We ran r2SCAN ΔSCF on r2SCAN+rVV10 geometries on a C atom (bonded to 3 H and C) of intact adsorbed EtCOOH on fluorinated (1̄11) face of monoclinic-phase HfO₂ carrying 18.3 fluorine atoms per square nanometer (adsorption density 0.76 nm⁻²) (remark: its lab check passed, but had no case like this; the surface is metastable, as it has a lower form; a bond of the surface opens) and found that its core-level C 1s binding energy (from the vacuum level of the adsorbate-free surface, calibrated to one measured line) is 290.99 eV.
We ran PBEsol ΔSCF on r2SCAN+rVV10 geometries on a C atom (in a molecule with no bond to the surface; bonded to 3 H and N; one of 4 alike) of intact adsorbed Zr(NEtMe)4 on α-cristobalite SiO₂(101) surface with 4.9 single silanol groups per nm² (adsorption density 0.61 nm⁻²) (remark: its lab check passed, but had no case like this; at best metastable, as a reacted form is lower) and found that its core-level C 1s binding energy (from the vacuum level of the adsorbate-free surface, calibrated to one measured line) is 290.82 eV.
When a C atom (in C12H10Co2O6; bonded to O and Co; one of 5 alike) of reacted dicobalt hexacarbonyl tert-butylacetylene (rearranged) on Mo(110), with half a layer of O in threefold hollows (2×1) (coverage 0.55 per nm²) is calculated with PBEsol ΔSCF on r2SCAN+rVV10 geometries (remark: its lab check passed, but had no case like this; other products may be lower), the core-level C 1s binding energy (from the Fermi level, calibrated to one measured line) is 286.72 eV.
We ran r2SCAN ΔSCF on r2SCAN+rVV10 geometries on a C atom (bonded to 3 C and O) of intact adsorbed tBuOH on adsorbate-free CoSi₂(111) cut to expose an intact Si-Co-Si sandwich layer (adsorption density 0.91 nm⁻²) (remark: its lab check passed, but had no case like this) and found that its core-level C 1s binding energy (from the Fermi level, calibrated to one measured line) is 286.97 eV.
When a C atom (bonded to 3 H and C) of intact adsorbed acetic acid on bare (111) surface of cubic bixbyite In₂O₃ (adsorption density 0.56 nm⁻²) is calculated with PBEsol ΔSCF on r2SCAN+rVV10 geometries (remark: at best metastable, as a reacted form is lower), the core-level C 1s binding energy (from the vacuum level of the adsorbate-free surface, calibrated to one measured line) is 289.20 eV.
We ran HSE06 ΔSCF on r2SCAN+rVV10 geometries on a C atom (in C5H5; bonded to H and 2 C; C-C 1.42 Å) of the adsorbed product of the step MgCp2 → Mg(C5H5)* + C5H5* on bare Si(100), with buckled dimers (p(2×2)) (coverage 0.85 per nm²) (remark: its lab check passed, but had no case like this; the product may have lower forms; less sure, as electrons probably drifted into a level that the hole pulls down) and found that its core-level C 1s binding energy (from the vacuum level of the adsorbate-free surface, calibrated to one measured line) is 289.59 eV.
We ran r2SCAN ΔSCF on r2SCAN+rVV10 geometries on a C atom (bonded to 2 O and C) of intact adsorbed EtCOOH on hydroxylated monoclinic ZrO2(-111), with 4.5 bridging OH per nm² (coverage 0.75 per nm²) (remark: its lab check passed, but had no case like this; at best metastable, as a reacted form is lower; a bond of the surface opens; less sure, as electrons probably drifted into a level that the hole pulls down) and found that its core-level C 1s binding energy (from the vacuum level of the adsorbate-free surface, calibrated to one measured line) is 293.58 eV.
When a C atom (bonded to 3 C and Ru; one of 2 alike) of intact adsorbed Ru(EtCp)2 on bare Cu2O(111) (coverage 0.81 per nm²) is calculated with r2SCAN ΔSCF on r2SCAN+rVV10 geometries (remark: its lab check passed, but had no case like this; another termination may be more stable; the surface is metastable, as it has a lower form; less sure, as electrons probably drifted into a level that the hole pulls down), the core-level C 1s binding energy (from the vacuum level of the adsorbate-free surface, calibrated to one measured line) is 290.22 eV.
We ran r2SCAN ΔSCF on r2SCAN+rVV10 geometries on a C atom (in a molecule with no bond to the surface; bonded to 2 F and 2 C; one of 4 alike) of intact adsorbed octafluorocyclobutane on a-Al₂O₃ (7.2 OH/nm²) (adsorption density 0.90 nm⁻²) (remark: its lab check passed, but had no case like this; one small patch, and a learned potential made the glass; the surface is metastable, as it has a lower form; a bond of the surface opens) and found that its core-level C 1s binding energy (from the vacuum level of the adsorbate-free surface, calibrated to one measured line) is 296.20 eV.
We ran PBEsol ΔSCF on r2SCAN+rVV10 geometries on a C atom (in C12H33HfN4, which has no bond to the surface; bonded to 3 H and C; one of 4 alike) of reacted Hf(NEtMe)4 (turned into C12H33HfN4 (with H from the slab, with no bond to the surface)) on H/Ru(0001) (1 ML, fcc hollow) (adsorption density 0.63 nm⁻²) (remark: its lab check passed, but had no case like this; other products may be lower; the hole is probably overscreened in this small cell) and found that its core-level C 1s binding energy (from the Fermi level, calibrated to one measured line) is 285.34 eV.
We ran r2SCAN ΔSCF on r2SCAN+rVV10 geometries on a C atom (bonded to 3 H and C; 4.2 Å above the adsorbate-free surface's top heavy atom) of intact adsorbed ZnEt2 on adsorbate-free W(110) (adsorption density 0.88 nm⁻²) (remark: its lab check passed, but had no case like this; at best metastable, as a reacted form is lower; a charge-transfer final state, so the main line may lie higher) and found that its core-level C 1s binding energy (from the Fermi level, calibrated to one measured line) is 284.30 eV.
When a C atom (bonded to 3 H and Si; one of 2 alike) of intact adsorbed SiMe2(NMe2)2 on hydroxylated w-ZnO(0001) with a bridging OH coverage of 5.6 nm⁻² (adsorption density 0.92 nm⁻²) is calculated with r2SCAN ΔSCF on r2SCAN+rVV10 geometries (remark: its lab check passed, but had no case like this; the slab has an unscreened polarization field; the slab's own field lowers the top's lines by roughly 0.2 eV against the substrate's; a bond of the surface opens), the core-level C 1s binding energy (from the vacuum level of the adsorbate-free surface, calibrated to one measured line) is 286.94 eV.
We ran PBEsol ΔSCF on r2SCAN+rVV10 geometries on a C atom (bonded to 3 H and O) of intact adsorbed MeOH on fluorinated anatase TiO₂(101) surface holding 5.2 bridging and 5.2 terminal F per nm² (adsorption density 0.86 nm⁻²) (remark: its lab check passed, but had no case like this) and found that its core-level C 1s binding energy (from the vacuum level of the adsorbate-free surface, calibrated to one measured line) is 292.78 eV.
When a C atom (in C6H18N3Sn; bonded to 3 H and N; one of 6 alike) of reacted Sn(NMe2)4 (split into C6H18N3Sn (on Ge and Si) and C2H6N (on Si)) on adsorbate-free (100) surface of Si₀.₅Ge₀.₅ with p(2×2)-ordered tilted dimers (adsorption density 0.82 nm⁻²) is calculated with PBEsol ΔSCF on r2SCAN+rVV10 geometries (remark: its lab check passed, but had no case like this; one random arrangement of the alloy; other products may be lower), the core-level C 1s binding energy (from the vacuum level of the adsorbate-free surface, calibrated to one measured line) is 290.31 eV.
When a C atom (bonded to 3 F and C; C-F 1.32 to 1.41 Å, C-C 1.50 Å) of intact adsorbed hexafluoroacetylacetone (enol) on bare β-Ga₂O₃ (010) surface (adsorption density 0.73 nm⁻²) is calculated with r2SCAN ΔSCF on r2SCAN+rVV10 geometries (remark: its lab check passed, but had no case like this; the surface is metastable, as it has a lower form; at best metastable, as a reacted form is lower; a bond of the surface opens; less sure, as electrons probably drifted into a level that the hole pulls down), the core-level C 1s binding energy (from the vacuum level of the adsorbate-free surface, calibrated to one measured line) is 298.61 eV.
We ran RPBE ΔSCF on r2SCAN+rVV10 geometries on a C atom (in C9H15Pt; bonded to 2 H and C, and to Pt of the surface) of the adsorbed product of the step Pt(MeCp)Me3 → C9H15Pt* + H* (Pt(MeCp)Me3 dissociates at a C-H bond of the ring's methyl) on bare Pt(111) (coverage 0.94 per nm²) (remark: its lab check passed, but had no case like this; the program warned about the relaxation's electronic state; the product may have lower forms) and found that its core-level C 1s binding energy (from the Fermi level, calibrated to one measured line) is 283.89 eV.
When a C atom (bonded to 2 H and 2 C; one of 2 alike) of intact adsorbed BuOH on adsorbate-free Co(0001) (adsorption density 1.19 nm⁻²) is calculated with RPBE ΔSCF on r2SCAN+rVV10 geometries (remark: its lab check passed, but had no case like this; the hole is probably overscreened in this small cell), the core-level C 1s binding energy (from the Fermi level, calibrated to one measured line) is 285.01 eV.
When a C atom (bonded to 3 H and O) of intact adsorbed MeOH on clean GaN(101̄0) surface (adsorption density 1.01 nm⁻²) is calculated with HSE06 ΔSCF on r2SCAN+rVV10 geometries (remark: its lab check passed, but had no case like this; at best metastable, as a reacted form is lower), the core-level C 1s binding energy (from the vacuum level of the adsorbate-free surface, calibrated to one measured line) is 292.22 eV.
When a C atom (bonded to 3 H, and to Si of the surface) of intact adsorbed GaMe3 on bare β-Si₃N₄ (101̄0) surface (adsorption density 0.76 nm⁻²) is calculated with r2SCAN ΔSCF on r2SCAN+rVV10 geometries (remark: its lab check passed, but had no case like this; partly dissociated, with a bond stretched by over 18%; at best metastable, as a reacted form is lower; less sure, as electrons probably drifted into a level that the hole pulls down), the core-level C 1s binding energy (from the vacuum level of the adsorbate-free surface, calibrated to one measured line) is 291.57 eV.
We ran r2SCAN ΔSCF on r2SCAN+rVV10 geometries on a C atom (bonded to H and 2 C, and to Ta of the surface) of intact adsorbed pyridine on adsorbate-free Ta(110) (adsorption density 0.81 nm⁻²) (remark: its lab check passed, but had no case like this) and found that its core-level C 1s binding energy (from the Fermi level, calibrated to one measured line) is 284.55 eV.
We ran HSE06 ΔSCF on r2SCAN+rVV10 geometries on a C atom (bonded to 3 H and C; one of 4 alike) of intact adsorbed Hf(NEtMe)4 on amorphous InGaZnO4 with 6.9 OH per nm² (coverage 0.43 per nm²) (remark: its lab check passed, but had no case like this; one small patch, and a learned potential made the glass; the surface is metastable, as it has a lower form; at best metastable, as a reacted form is lower) and found that its core-level C 1s binding energy (from the vacuum level of the adsorbate-free surface, calibrated to one measured line) is 289.84 eV.
When a C atom (bonded to 2 O and C, and to Ta of the surface) of intact adsorbed CF3COOH on uncovered, distorted (100) face of TaN in its cubic phase (adsorption density 0.65 nm⁻²) is calculated with r2SCAN ΔSCF on r2SCAN+rVV10 geometries (remark: its lab check passed, but had no case like this; the thin slab distorts; the surface is metastable, as it has a lower form; the slab is probably too thin, so it may be 0.4 eV off), the core-level C 1s binding energy (from the Fermi level, calibrated to one measured line) is 286.91 eV.
We ran PBEsol ΔSCF on r2SCAN+rVV10 geometries on a C atom (in C4H12NSi; bonded to 2 H, N and C; one of 2 alike) of the adsorbed product of the step O-H* + SiH2(NEt2)2 → O-SiH2(NEt2)* + HNEt2 on Ge(100)-2×1 surface saturated with H–Ge–Ge–OH dimers, all oriented the same way within a row (adsorption density 0.78 nm⁻²) (remark: its lab check passed, but had no case like this; the product may have lower forms) and found that its core-level C 1s binding energy (from the vacuum level of the adsorbate-free surface, calibrated to one measured line) is 290.49 eV.
We ran RPBE ΔSCF on r2SCAN+rVV10 geometries on a C atom (bonded to H, 2 C and Hf; one of 10 alike) of intact adsorbed HfCp2Cl2 on clean TiN(100) surface (adsorption density 0.86 nm⁻²) (remark: its lab check passed, but had no case like this; the hole is probably overscreened in this small cell; a charge-transfer final state, so the main line may lie higher) and found that its core-level C 1s binding energy (from the Fermi level, calibrated to one measured line) is 285.32 eV.
When a C atom (bonded to 3 H and Ga; one of 3 alike) of intact adsorbed GaMe3 on amorphous Si2N2O with 1.7 NH2, 3.4 OH and 3.4 NH per nm² (coverage 0.85 per nm²) is calculated with HSE06 ΔSCF on r2SCAN+rVV10 geometries (remark: its lab check passed, but had no case like this; one small patch, and a learned potential made the glass; the surface is metastable, as it has a lower form), the core-level C 1s binding energy (from the vacuum level of the adsorbate-free surface, calibrated to one measured line) is 288.19 eV.
We ran r2SCAN ΔSCF on r2SCAN+rVV10 geometries on a C atom (bonded to H and 2 C) of intact adsorbed Ru(EtCp)2 on bare NiSi(010), in the setting Pnma, whose b is the shortest axis (coverage 0.44 per nm²) (remark: its lab check passed, but had no case like this; the thin slab distorts; the surface is metastable, as it has a lower form; partly dissociated, with a bond stretched by over 18%) and found that its core-level C 1s binding energy (from the Fermi level, calibrated to one measured line) is 283.99 eV.